Calculated properties

surface reaction Si2H6(a) → 2 SiH3(a) on Si-terminated Mo3Si (110) precovered with 5.9 I per square nanometre, A = 1.35 nm² / harmonic transition-state theory on r²SCAN+rVV10//rev-vdW-DF2 (remark: the same calculation in rev-vdW-DF2 missed its lab check on clean surfaces' barriers; the layer rearranges into a higher form than its reference, and a lower one may exist) / log10(sr) at 300 °C, with sr the reactive sticking coefficient without blocking by the layer: -19.1
HZO (Pc), La–N complex (La(Hf)–N(O)), polar orthorhombic phase, Hf and Zr in alternate (001) planes, charge 0, on the O site with 2 Hf at 2.12 to 2.24 Å and 2 Zr at 2.15 to 2.26 Å, atom: N with 1 O at 1.52 Å, 1 Hf at 2.14 Å, 2 Zr at 2.14 to 2.40 Å and 1 La at 2.50 Å, part of the defect / DFT (r2SCAN) / N Bader charge q (ground state): -0.97 e
aluminum (Fm-3m), Mo randomly substituted for Al, N_defects/N_sites = 2.9/100 / r²SCAN on PBEsol geometries / rough proportion of the projected density of states (PDOS) at the Fermi energy due to aluminum: 72 % / rough proportion of the projected density of states (PDOS) at the Fermi energy due to molybdenum: 28 %
Bi3SbTe6 (R-3m), interstitial C, an ordered alloy / r²SCAN+rVV10 with HSE06 band edges (remark: a lower state may be missing; a charge may not be stable; a further charge may be stable; this method missed its lab check) / upper limit of the stable charge-state range: 4 e
adsorbed HCOOH on Rh(111) bearing 1.3 preadsorbed 1,1,1,5,5,5-hexafluoroacetylacetonate (hfac) groups per nm², 1.57 nm² cell, hfac: hexafluoroacetylacetonate / rev-vdW-DF2 / minimum bond length from adsorbed-species oxygen to surface rhodium: 2.14 Å / max. O-C bond length (adsorbate): 1.30 Å / r(C–H) within the adsorbate: 1.10 Å / r(O–H) within the adsorbate: 1.01 Å
RuSi (Pm-3m), dissolved Na, rich limits set by the pure elements or spontaneous vacancies, ignoring other compounds / optB86b-vdW on r²SCAN geometries (remark: not checked against measurements) / Q_int (equilibrium, Ru-rich, from the most stable site): 9.28 eV / Q_int (equilibrium, Si-rich, from the most stable site): 8.68 eV
gaseous Ir(SiH3)(CO), name: carbonyl(silyl)iridium / binary-encounter-Bethe (BEB) theory on G0W0 levels//ωB97X-D3(BJ) (remark: not checked against measurements) / total ionisation cross section σ_ion for 10 eV electrons: 0.599 Å² / total ionisation cross section σ_ion for 12 eV electrons: 1.75 Å² / total ionisation cross section σ_ion for 15 eV electrons: 3.93 Å² / total ionisation cross section σ_ion for 20 eV electrons: 7.39 Å² / total ionisation cross section σ_ion for 30 eV electrons: 11.9 Å² / total ionisation cross section σ_ion for 50 eV electrons: 15.0 Å²
titanium diboride (P6/mmm), K diffusion via vacancies, on the Ti sublattice, in a pair with one Ti vacancy / RPBE on r²SCAN geometries (remark: the same calculation in r2SCAN missed its lab check; may not be converged with the cell's size) / activation energy of diffusion at a fixed vacancy concentration: 5.15 eV
single Nb adatom on the Ag(111) surface / transition-state theory on PBEsol with r²SCAN+rVV10's prefactor (remark: the same calculation in r2SCAN+rVV10 missed its lab check on barriers; only a scale, as the barrier is under 3 kT) / jump rate per path along the easiest diffusion direction at 25 °C: 6.2e+11 s⁻¹ / jump rate per path along the easiest diffusion direction at 100 °C: 7.3e+11 s⁻¹ / jump rate per path along the easiest diffusion direction at 250 °C: 8.8e+11 s⁻¹ / jump rate per path along the easiest diffusion direction at 400 °C: 9.7e+11 s⁻¹
O interstitial in amorphous In-Ga-Zn-O (In:Ga:Zn = 3:1:1), site whose q = 0 relaxed structure is a peroxide, cation distances 2.23 Å (In) and 2.26 Å (In) for one O, 2.08 Å (In) and 2.14 Å (Ga) for the other / HSE06 (relaxed in HSE06) (remark: a learned potential made the glass; not checked against measurements, and a related check on crystals missed; the RPA puts such levels lower in energy; one site in one model; includes a lasting rearrangement of the glass) / transition level ε(0/2-) measured down from the CBM: 0.50 eV
V_O near the SiO2/4H-SiC interface, polar (0001) and (000-1) faces, 0.4 Å into the amorphous SiO2 from interface 2, the C face, (000-1), of 4H-SiC against SiO2, total charge 0, reaction: Si-C + H2O → Si-OH + H-C / r²SCAN+rVV10 (remark: one path at one site in one model; the top is that of the reactants' approach, before the bond breaks; not checked against measurements) / ETS relative to neutral site + H2O(g): 0.96 eV
polar orthorhombic (Pca21) Hf0.5Zr0.5O2 with Y on 3.12% of the cation sites and P on 3.12% of the cation sites, stress-free, one quasi-random Hf15Zr15YPO64 cell, uniform polarization reversal with oxygen crossing the cation planes, through Pbcm / DFT (r2SCAN) (remark: not checked against measurements) / polarization reversal barrier: 167.8 meV per formula unit / end-point energy difference of the switching path (final minus initial) at fixed dopant arrangement: 5.7 meV per formula unit / Ps along c (ΔP/2): 75.4 μC/cm²
the aqueous cleavage of the Ti-O bond of Ti(OH)3-OTi(OH)3 (a cluster model of TiO2) by H3PO4, no further explicit waters, etchant at 1 mol/L, a path on which the metal first binds the new group / ωB97M-V/SMD//B3LYP-D4 (remark: this method missed its lab check; includes the metal's uptake of water; the metal may hold too few waters; forms with a further bridge, which can be much lower, were left out) / electronic energy of the post-reactive complex measured from the reactants at infinite separation: -64.2 kJ mol⁻¹
tetragonal germania, vanadium-for-Ge substitution, charge 0, spin 1/2, about D2h symmetry, nucleus: V with 6 O at 1.91 to 1.92 Å, part of the defect and with the most spin / DD-PBE0 on HSE06 geometries / ∫(ρ↑ − ρ↓) dV over the atom's Voronoi cell: 0.983 electrons
near-interfacial Zn_i defect in an a-HfO2/a-InGaZn4O7 stack, 7.1 Å into the amorphous InGaZn4O7 from interface 2, bonded to 4 O + 1 Zn at charge +2 / HISS (remark: one site in one model; shallow levels aren't counted) / lowest-formation-energy charge state across the whole amorphous InGaZn4O7 band gap: 2 e
hydroxylated α-Al2O3(0001) surface bearing 15.3 bridging OH per nm², reaction O-H* + Ta(OEt)5 → O-Ta(OEt)4* + EtOH (first ligand exchange), simulation cell of area 1.37 nm² / RPBE//r²SCAN+rVV10 (remark: not checked against measurements) / E(pre-reaction complex) − E(surface) − E(gas-phase reactant): 0.59 eV / final-state energy with the by-product desorbed, referenced to the isolated reactants: 0.91 eV / reaction energy from separated reactants to separated products at the most favorable site found: 0.70 eV / E(adsorbed products before desorption) − E(separated reactants): 0.63 eV / gaseous product desorption energy: 0.28 eV
reactant complex of the gas-phase abstraction Ti(CH3)2Cp2 + Cl → Ti(CH2)(CH3)Cp2 + HCl, 2S+1 = 2 / PBE0-D3(BJ)//ωB97X-D3(BJ) (remark: not checked against measurements) / enthalpy relative to the separated reactants at 298 K: -73.3 kJ mol⁻¹
reaction NiCp(NO)* → Ni(NO)* + (Cp)* on Ni-terminated δ-Ni2Si(100) (axes b < a < c) / rev-vdW-DF2 (remark: this method missed its lab check; an adsorbate's ring lies on the surface, and has nearly left its metal) / energy barrier for the surface reaction from the adsorbed initial state: 1.08 eV
gas-phase reaction between SiCl(CH3)3 and SiF2 yielding the insertion product CH3Si(CH3)2SiClF2 / transition-state theory with Eckart tunneling on CCSD(T)//ωB97X-D3(BJ) (remark: the same calculation in ωB97M-V missed its lab check on rates; may be far slower at low pressure) / log10 k_HPL at 100 °C (k in cm³/molecule/s): -25.7 / log10 k_HPL at 200 °C (k in cm³/molecule/s): -23.4 / log10 k_HPL at 300 °C (k in cm³/molecule/s): -21.9 / log10 k_HPL at 400 °C (k in cm³/molecule/s): -20.8
hydroxylated β-Ga2O3(010) slab with a terminal OH density of 5.8 nm⁻² and a bridging OH density of 5.8 nm⁻², etch step *Ga + *OH + HF(g) + HF(g) → *Ga-F + HF(g) + H2O(g) (HF turning OH into H2O, with a second HF as the proton's relay), in-plane cell area of 1.37 nm² / RPBE//r²SCAN+rVV10 (remark: not checked against measurements; a higher saddle may lie on the way; the saddle covers only a later part of the step) / activation energy Ea with respect to the adsorbed reactant state: 0.08 eV / ΔE‡ measured from the separated reactants: -0.76 eV
bare W(110), ordered monolayer of the carboxylic acid C12H24O3 (R-COOH → RCOO* + ½ H2, R = 11-hydroxyundecyl), 4.04 molecules per nm², 2 per cell / rev-vdW-DF2 (remark: this kind of calculation missed its lab check; such changes were mostly too negative; a carboxylate has bent over, and binds through its carbon too) / work function difference (coated minus uncoated): -2.02 eV
ZrSi2 (Cmcm), Pd migration by the vacancy mechanism, on Zr's site, paired with a vacancy of Zr, axes c < a < b / DFT (r2SCAN) (remark: this method missed its lab check) / activation energy of diffusion at a fixed vacancy concentration: 3.53 eV
Ge-Ge bond oxidation by aqueous peracetic acid (Ge cluster model GeH2(GeH3)-GeH3), one-step oxidation pathway at c_etchant = 1 M, model with 3 additional explicit H₂O / ωB97M-V/C-PCM//B3LYP-D4 (remark: this method missed its lab check; the change with temperature is unreliable; probably too high, as this functional overestimates saddles with a long O-O bond; ωB97M-V's barriers for Ge and SiGe are far above those from measured etch rates) / log₁₀(k_TST/s⁻¹) per bond (80 °C, [etchant] = 1 M): -12.3
amorphous Ga-Zn-O with Ga:Zn = 1:2, Zn atom (bonded to 4 O; 2.65 Å from the defect) at an O vacancy holding two H (charge +2; as one H on metal and a hydroxyl; the missing O was bonded to 4 Zn; nearest metals Zn at 1.8 Å, Zn at 1.9 Å, Zn at 2.1 Å, Zn at 2.4 Å and Zn at 3.4 Å) / HSE06 on r²SCAN geometries (remark: such values missed their lab check; a learned potential made the glass) / ⁶⁷Zn quadrupolar coupling constant C_Q: -23.9 MHz
ferroelectric orthorhombic hafnia, F–La complex (F(O)–La(Hf)), charge +1, spin 1/2, on the O site with 3 Hf at a mean 2.10 Å, about C1 symmetry, nucleus: La with 7 O at 2.29 to 2.97 Å and 1 F at 2.46 Å, part of the defect, 2.31 Å from the atom with the most spin / DD-PBE0 on HSE06 geometries (remark: a lower, rearranged state exists; the electron may be partly the host's own) / ∫(ρ↑ − ρ↓) dV over the atom's Voronoi cell: 0.033 electrons
(2×1)-reconstructed Ge(100) surface with each dimer atom capped by one H, N atom (in F2N; bonded to 2 F, and to Ge of the surface) of reacted NF3 (split into F2N (on Ge) and F (on Ge)), adsorption density 0.78 nm⁻² / r²SCAN on r²SCAN+rVV10 geometries (remark: other products may be lower) / ground-state q_Bader(N): 0.18 e
wurtzite GaN (P63mc), Ru on Ga's site, charge +2, spin 1/2, about Cs symmetry, nucleus: Ga with 4 N at 1.92 to 2.05 Å, 3.24 Å from the atom with the most spin, mean of 2 alike / r²SCAN on HSE06 geometries (remark: the isotropic part lacks core polarization; in a test radical the isotropic part was over 25% off the all-electron value) / ⁶⁹Ga isotropic hyperfine coupling: 38.9 MHz / ⁶⁹Ga anisotropic hyperfine parameter b (A∥ = a + 2b): 7.26 MHz
anatase (titania), Al–H complex (Al(Ti)–H(i)), charge +1, spin 1/2, about Cs symmetry, nucleus: Al with 6 O at 1.84 to 1.98 Å, part of the defect, 1.92 Å from the atom with the most spin / r²SCAN on HSE06 geometries (remark: a lower, rearranged state exists) / quadrupole coupling constant CQ(²⁷Al): -3.13 MHz / ∫(ρ↑ − ρ↓) dV over the atom's Voronoi cell: -0.008 electrons
copper (Fm-3m), Mg_Cu–P_Cu defect pair, 108-site supercell, pair separation 3.58 Å, lattice-site separation 3.57 Å, 4 common host neighbors / PBEsol on rescaled r²SCAN geometries (remark: the same calculation in r2SCAN missed its lab check on indium's pairs in Cu and Ag; may not be converged with the k-mesh) / pair binding energy (positive when binding is favorable): -0.007 eV
TMS-functionalized amorphous SiO2 with 2.1 O-TMS groups/nm² and 2.1 OH groups/nm², etch step (*O)3Si(OSi(CH3)3) + HF(g) + H2O(g) → (*O)2SiF(OSi(CH3)3) + *OH + H2O(g) (HF breaking the Si-O back bond, with H2O as the proton's relay), at the silicon atom originally bound to oxygen at 1.59, 1.61, 1.65 and 1.65 Å, with the 1.61 Å bond being cleaved, 1.45 nm² slab model / r²SCAN+rVV10 (remark: one patch of a glass that a learned potential made; one site of one small amorphous model) / position of the slab's highest filled level prior to reaction, with the vacuum level set to zero: -7.00 eV / position of the slab's lowest empty level prior to reaction, with the vacuum level set to zero: -1.40 eV / slab HOMO energy vs. vacuum after reaction, with any gas-phase product removed: -7.06 eV / bottom of the slab's unoccupied states relative to vacuum at the end of the step, with any evolved gas removed: -1.31 eV
non-crystalline In–Ga–Zn oxide with [In]:[Ga]:[Zn] = 1:3:6, hydroxyl's O at interstitial H (charge +1) / LAK ΔSCF on r²SCAN geometries (remark: a learned potential made the glass; some sites aren't minima in HSE06; some sites include a lasting rearrangement of the glass) / O 1s XPS BE shift variability between sites (1 SD, n = 31): 0.46 eV
non-crystalline In–Ga–Zn oxide with [In]:[Ga]:[Zn] = 1:1:2, In atom (bonded to 5 O; 3.91 Å from the defect) at interstitial H (charge -1; as H on metal; nearest metals Zn at 1.8 Å, Zn at 1.8 Å, Zn at 2.5 Å, Zn at 2.7 Å and In at 3.0 Å) / DFT (r2SCAN) (remark: such values missed their lab check, which had only other elements; a learned potential made the glass; usually not the lowest form at this charge) / C_Q (e²qQ/h) of ¹¹⁵In: 254 MHz / quadrupolar asymmetry parameter ηQ: 0.66